## LiNbO3-type MgSnO$_{3}$ (10-14) surface
DFT (r2SCAN) results
remark: may be polar
surface formation energy: 1.98 J m-2

## scandium cadmium oxide (Sc$_{2}$CdO) (space group R-3m), (10-17)-oriented surface
DFT (r2SCAN) results
surface formation energy: 1.27 J m-2

## calcium nickel germanide (Ca$_{5}$Ni$_{17}$Ge$_{8}$) (space group Amm2), (001)-oriented surface, non-spin-polarized
DFT (r2SCAN) results
surface formation energy: 1.28 J m-2

## sodium lithium tantalum oxide (NaLi$_{15}$Ta$_{16}$O$_{48}$) (space group P-1), (001)-oriented surface
DFT (r2SCAN) results
surface formation energy: 0.65 J m-2

## ScTa(PO$_{4}$)$_{2}$(SO$_{4}$) (space group Cc), (11-1)-oriented surface
DFT (r2SCAN) results
remark: may be polar
surface formation energy: 0.89 J m-2

## Sc$_{6}$CN$_{2}$ (10-1) surface (space group C2/m)
DFT (r2SCAN) results
surface formation energy: 1.74 J m-2

## intermetallic BaPdIn (100) surface (space group Pbcm)
DFT (r2SCAN) results
surface formation energy: 0.45 J m-2

## palladium aluminum silicide (Pd$_{4}$AlSi) (space group Pmc2$_{1}$), (130)-oriented surface
DFT (r2SCAN) results
surface formation energy: 1.67 J m-2

## Ga24TiSi5O48 (space group P2/m), (10-1) surface
DFT (r2SCAN) results
surface formation energy: 0.91 J m-2

## gallium lead antimonide (GaPb$_{2}$Sb) (space group I-42d), (101)-oriented surface
r²SCAN+rVV10 results
surface formation energy: 0.54 J m-2

## Ag$_{2}$GeS$_{3}$ (100) surface (space group Cmc2$_{1}$)
r²SCAN+rVV10 results
surface formation energy: 0.30 J m-2

## lanthanum bismuth oxide (La$_{3}$BiO) (space group Pm-3m), (211)-oriented surface
r²SCAN+rVV10 results
surface formation energy: 1.01 J m-2

## neodymium indium telluride (Nd$_{2}$InTe) (space group R-3m), (10-11)-oriented surface
DFT (r2SCAN) results
surface formation energy: 0.87 J m-2

## CrTe5 (space group P2/m), (100) surface
r²SCAN+rVV10 results
surface formation energy: 0.22 J m-2

## RhGe$_{15}$Te$_{8}$Se$_{8}$ (01-1) surface (space group P1)
DFT (r2SCAN) results
surface formation energy: 0.30 J m-2

## Co5SiB2 (space group I4/mcm), (103) surface
DFT (r2SCAN) results
surface formation energy: 2.48 J m-2